Computed values

HSE06 on r2SCAN geometries predicts that the recoil ejection of SiCl from the surface of Si(111), with one Cl on each top Si atom (kick 50° from the outward normal at a random open azimuth to the group SiCl as a whole, which has 3 Si-Si bonds to the surface and whose Si lies 2.06 Å below the highest atom, 1.15 nm² cell at 0 K) (remark: the same calculation in r2SCAN missed its lab check on differences between elements' cohesive energies) has a frozen-geometry removal energy E$_{rem}$ of neutral SiCl of 6.22 eV.

rev-vdW-DF2 on r2SCAN+rVV10 geometries predicts that one Ne atom in SiO$_{2}$ (amorphous, low density) (at the migration bottleneck of one glass model, centred 2.93 Å from the nearest atom before gas insertion, tightest contact 2.95 Å from guest Ne to host O) (remark: not checked against measurements; the glass is a bond-switching model; a lower path may be missing; the top is approximate, as no saddle converged) has an activation energy for permeation, from the gas phase to the top of the easiest path through the glass of -0.05 eV and a diffusion activation energy E$_{D}$ (maximum along the most favourable pathway through the glass, measured from the most stable site) of 0.03 eV.

HSE06 (partly with r2SCAN force constants) + T-matrix and Boltzmann transport gives a carbon substitutional on silicon (C$_{\mathrm{Si}}$) in beta-N$_{4}$Si$_{3}$ (1×10²⁰ cm⁻³ defects in the -2 charge state, C displaced from the lattice site on relaxation, without phonon–carrier scattering) (remark: the same calculation in r2SCAN missed its lab check on dopants that give free carriers; the defect's scattering is probably a little low; this method makes the pure crystal's conductivity far too high) a phonon thermal conductivity normal to the c-axis at 300 K of 89.6 W m⁻¹ K⁻¹ and a lattice thermal conductivity along the c axis at 300 K of 159 W m⁻¹ K⁻¹.

a collision-limit estimate on CCSD(T)//PBE0-D3(BJ) with Lindemann falloff predicts that the gas-phase reaction Al(CH3CH(CH3)O)I2 → Al(CH3CH(CH3)O)I + I (remark: not checked against measurements) has a log₁₀ k$_{ub}$ (s⁻¹), upper bound at T = 300 °C and p(N$_{2}$) = 100 Pa of -13.7.

DFT (LDA) gives polar Pca2₁ orthorhombic HfO$_{2}$ ((001) layer strained biaxially by +1%, no domain walls, long axis as 1 and polarization direction as 3, fluorite taken as the nonpolar reference) (remark: not checked against measurements) a C11 of 392 GPa, a C22 of 410 GPa, a C33 of 385 GPa, a C23 of 131 GPa, a C13 of 120 GPa and a C12 of 147 GPa.

HSE06 on r2SCAN geometries gives a Ga atom (bonded to 4 O; to 5 O without the defect; 2.22 Å from the defect) at an O vacancy (charge 0; the missing O was bonded to 3 In and 1 Ga; nearest metals In at 2.2 Å, Ga at 2.2 Å, In at 2.4 Å, In at 2.8 Å and In at 3.0 Å) in InGaZnO$_{4}$ (amorphous, low density, 5.53 g/cm³) (remark: such values missed their lab check; a learned potential made the glass) a ⁷¹Ga QCC (C_Q) of 13.1 MHz.

HSE06-D3(BJ)//r2SCAN+rVV10 gives the reaction GaCl3 → GaCl2* + Cl* on amorphous Al$_{2}$O$_{3}$ with 7.2×10¹⁴ OH/cm² (1.11 nm² surface unit cell) (remark: r2SCAN+rVV10 missed its lab check on barriers; a higher saddle may lie on the way; one patch of a glass that a learned potential made; other bonds change too; the slab has a lower form) a transition-state energy relative to the separated reactants of -1.85 eV.

r2SCAN ΔSCF on r2SCAN+rVV10 geometries gives a C atom (in C2H3; bonded to 2 H and C, and to Ru of the surface) of reacted C2H2 (turned into C2H3 (with H from the slab, on Ru)) on H_fcc/Ru(0001) at θ_H = 1 (at a coverage of 0.99/nm²) (remark: other products may be lower) a C 1s BE (vs. E$_{F}$, one-point calibration to experiment) of 283.63 eV.